Formula	Space group	System	Method	Remark	Result	expt.
yttrium molybdenum oxide (Y2Mo4O15)	P2_1/c	(010) slab, terminated by O over O, O, Mo, O and O, from the bulk band edges	HSE06	-	ionization potential (IP) 9.8 eV	-
CaH2P2O7	C2/c	Mg on Ca's site	r2SCAN with HSE06 band edges	-	number of unpaired spins in charge state +1 1; number of unpaired spins in charge state 0 0.00	-
Sr-Au-Al compound SrAuAl2	Cmcm	(100) slab, terminated by SrAuAl2 over SrAuAl2	r2SCAN	-	surface energy σ 1.2 J m-2	-
tungsten trioxide (WO3)	R-3c	(11-20) slab, terminated by a half-occupied layer of W over O	r2SCAN	-	outward relaxation of surface W atoms relative to the slab center -0.86 Å	-
strontium calcium hafnium oxide (SrCa3Hf4O12)	Pm	V_O, 1b (0.09, 0.5, 0.49)	HSE06	further charges may be stable	double donor level (2+/+) above Ev 3.71 eV; double donor level (2+/+) below Ec 2.36 eV; donor level (+/0) above Ev 4.53 eV; donor level (+/0) below Ec 1.54 eV	-
CoRh2Se4	C2/m	(20-1) surface, ending in Se over Rh, Se and Co	r2SCAN	-	Co magnetic moment (topmost sites, within atomic spheres) 2.13 Bohr magnetons	-
barium antimonate (BaSb2O6)	P-31m	Ba_i, in the growth limit that most favours this defect	r2SCAN with HSE06 band edges	further charges may be stable	formation energy (charge +2, Fermi level at VBM) -4.07 eV	-
trigonal selenium	P3_121	(01-11) slab, terminated by a half-occupied layer of Se over Se and Se	r2SCAN+rVV10	-	average surface energy 0.26 J m-2; mean direction-averaged surface stress (tensile positive) 0.2 N/m	Se (P3121): mean surface energy 0.291 J/m² (sessile drop)
Li-Sr compound Li23Sr6	Fm-3m	(100) slab, terminated by a half-occupied layer of Li over 4 Li and Sr	r2SCAN	-	WF 2.9 eV	-
fluorite-type calcium fluoride	-	interstitial lithium diffusion, +1 charge state	RPA+ on r2SCAN's orbitals	this method missed its lab check	3D migration barrier 1.25 eV	-
barium copper scandium sulfide (BaCuScS3)	Cmcm	V_S, crystallographic site 8f, atomic coordinates (0, 0.37, 0.55)	r2SCAN with HSE06 band edges	further charges may be stable	number of unpaired spins in charge state +2 0.00; number of unpaired spins in charge state +1 1; number of unpaired spins in charge state 0 0.00	-
Zr3GeO8	I-42m	Ge and Zr on each other's sites, charge: 0	r2SCAN	-	energy required to interchange two atoms on nearby lattice sites 1.49 eV	-